Relaxed structures from a DFT study of the aqueous cleavage of the Si-Br bond of SiH3-Br by HF2⁻; 3 further explicit waters

They can include metastable forms and fragments. Learned potentials proposed many of the starting structures.

An intermediate (1 Br, 2 F, 10 H, 3 O and 1 Si atoms, charge -1, singlet), relaxed in B3LYP-D4 in a continuum of water:
17
pbc="F F F"
Si 0.418 0.508 -2.171
Br -1.648 -0.926 -3.687
F -0.814 1.671 1.961
F 1.609 1.33 -1.287
O 0.692 -1.718 1.162
O -1.892 -0.766 1.146
O 1.397 0.868 1.448
H 0.693 1.041 -3.515
H 0.823 -0.881 -1.903
H -0.786 1.001 -1.485
H 1.614 1.157 0.538
H -0.272 -1.498 1.124
H 0.916 -2.015 0.267
H -2.478 -1.144 1.819
H -1.667 0.128 1.477
H 1.248 -0.116 1.363
H 0.147 1.36 1.743
